| compound | space group | case | theory | remark | result | experimental value |
|---|---|---|---|---|---|---|
| Mo₃Al | Pm-3n, No. 223 | (111) surface, outer planes as cut: Al/Mo3/Al/Mo3 at depths of 0.0/0.7/1.4/2.1 Å | r2SCAN+rVV10//rev-vdW-DF2 | not checked against measurements | γ_surf (at mid-range chemical potentials) 3.45 J/m^2 | - |
| unsupported (10-10) nanosheet of 6 cation layers taken from the wurtzite polymorph of GaN (P6_3mc) | - | 2×1 lateral supercell (A = 33 Å²), top and bottom surfaces each carrying 3 H₂O | PBEsol on r2SCAN+rVV10 geometries | the same calculation in r2SCAN+rVV10 missed its lab check | γ_surf (mean of both faces, relative to the crystal and free H2O at 0 K) -0.86 J/m^2; energy of adsorption on the initially bare film, per H₂O (negative when energetically favoured) -1.811 eV | - |
| a free-standing (0001) film of 5 cation layers cut from α (corundum, R-3c) Al2O3 | - | indexed on a 4.8 × 4.8 × 13.0 Å cell, bare | r2SCAN+rVV10 | not checked against measurements | γ_surf (mean of both faces) 2.15 J/m^2; energy relative to the bulk α (corundum, R-3c) phase 525.0 meV per cation; unsigned vacuum potential jump ΔV_vac between opposite faces 0.01 eV | - |
| unsupported (001) thin film of brookite-phase TiO₂ with 10 cation layers | - | pristine surface, indexed using lattice parameters 9.2, 5.4 and 5.1 Å | PBEsol on r2SCAN+rVV10 geometries | not checked against measurements | γ_surf (mean of both faces) 1.03 J/m^2; unsigned vacuum potential jump ΔV_vac between opposite faces 0.00 eV | - |
| RhSi (rhodium silicide) | Pnma, No. 62 | (201) surface, outer planes as cut: RhSi/RhSi/Rh/Si at depths of 0.0/1.0/1.3/1.6 Å, axes: 5.6 × 3.1 × 6.4 Å | rev-vdW-DF2 | not checked against measurements | γ_surf 2.42 J/m^2 | - |
| a free-standing (011) film of 12 cation layers cut from polar orthorhombic (Pca21) HfO2 | - | polar axis c, with 1 × (F⁻ added on the positive face and O replaced by F on the negative face) per 37 Å² cell | one-shot HSE06 on r2SCAN+rVV10 orbitals and geometries | not checked against measurements | γ_surf (mean of both faces, relative to the crystal and free HF and H2O at 0 K) 0.92 J/m^2; ΔE vs. bulk m-phase (P21/c) and free HF and H₂O at 0 K 248.7 meV per cation; relative energy of the parent bulk polymorph, referenced to bulk monoclinic P21/c 71.9 meV per cation; reaction energy ΔEr of the bare film with HF, releasing H₂O, per pair of charges placed on the faces (negative if exothermic) -4.824 eV; ionisation potential shift relative to the clean slab (measured from the bulk valence band maximum, averaged over the two faces) 0.98 eV | - |
| vacuum-separated Hf₀.₅Zr₀.₅O₂ (011) slab containing 8 cation layers and constructed from the monoclinic structure (space group P21/c) | - | cations ordered in alternating Hf and Zr planes, 5 H₂O per surface, in-plane cell area 38 Å² | one-shot HSE06 on r2SCAN+rVV10 orbitals and geometries | the same calculation in r2SCAN+rVV10 missed its lab check | γ_surf (mean of both faces, relative to the crystal and free H2O at 0 K) -0.59 J/m^2; energy of adsorption on the initially bare film, per H₂O (negative when energetically favoured) -1.003 eV | - |
| CoSi | P213 | (310) surface, outer planes as cut: Si/Si/Co/Si at depths of 0.0/0.2/0.3/0.6 Å | RPBE//rev-vdW-DF2 | not checked against measurements | γ_surf (at mid-range chemical potentials) 1.91 J/m^2 | - |
| unsupported 2-cation-layer (001) slab cleaved from ferroelectric o-ZrO₂ (Pca21) | - | P along c, adsorption of 1 OH⁻ on the P+ surface and 1 H⁺ on the P− surface per 27 Å² | HSE06 on r2SCAN+rVV10 geometries | not checked against measurements; it may have no barrier to the lower form; only metastable | γ_surf (mean of both faces, relative to the crystal and free H2O at 0 K) 1.05 J/m^2; energy measured from the monoclinic (P21/c) bulk and a reservoir of free H₂O at 0 K 933.7 meV per cation | - |
| NiAl | Pm-3m | (3 3 -1) surface, unreconstructed, vicinal to (110), second lowest-energy edge termination in PBEsol at midway chemical potentials, whose least coordinated atom is Ni with 7 neighbours, with 0.5 fewer Al atoms per period than the crystal and its terraces would have | RPBE on rescaled PBEsol geometries | not checked against measurements | γ_surf (chemical potentials midway between the pure elements' limits) 1.71 J/m^2 | - |
| a free-standing (111) film of 5 cation layers cut from cubic (fluorite, Fm-3m) CeO2 | - | bare | LDA on r2SCAN+rVV10 geometries | not checked against measurements | γ_surf (mean of both faces) 1.02 J/m^2; energy relative to the bulk cubic (fluorite, Fm-3m) phase 324.5 meV per cation; unsigned vacuum potential jump ΔV_vac between opposite faces 0.00 eV | - |
| RuAl (ruthenium aluminide) | Pm-3m, No. 221 | (210) surface, unreconstructed vicinal with (110) terraces, minimum-energy edge termination in PBEsol with chemical potentials halfway between their limits, least coordinated site 8-coordinate Al, 0.5 extra Al per repeat compared with bulk and terraces | r2SCAN+rVV10 on rescaled PBEsol geometries | not checked against measurements | γ_surf (chemical potentials midway between the pure elements' limits) 2.36 J/m^2 | - |
| Ag | Fm-3m | (557) surface, unreconstructed, vicinal to (111) | PBEsol | not checked against measurements | γ_surf 1.09 J/m^2 | Ag (Fm-3m): mean surface energy 1.14 J/m² |
| MoSi2 | I4/mmm | (001) surface, outer planes as cut: Si/Mo/Si/Si at depths of 0.0/1.3/2.6/3.9 Å, axes: 3.2 × 3.2 × 7.9 Å | RPBE//rev-vdW-DF2 | not checked against measurements | γ_surf 2.18 J/m^2 | - |
| free-standing (11-20) film of 8 cation layers cut from hexagonal (P-3m1) La2O3 | - | pristine surface, indexed using lattice parameters 3.9, 3.9 and 6.1 Å | r2SCAN+rVV10 | not checked against measurements | γ_surf (mean of both faces) 1.31 J/m^2; energy relative to the bulk hexagonal (P-3m1) phase 424.3 meV per cation; unsigned vacuum potential jump ΔV_vac between opposite faces 0.01 eV | - |
| CuAl | C2/m, No. 12 | (310) surface, outer planes as cut: Al/Al/Al/Cu at depths of 0.0/0.1/0.2/0.5 Å, axes: 12.1 × 4.1 × 6.9 Å | r2SCAN+rVV10//rev-vdW-DF2 | not checked against measurements | γ_surf (at mid-range chemical potentials) 1.74 J/m^2 | - |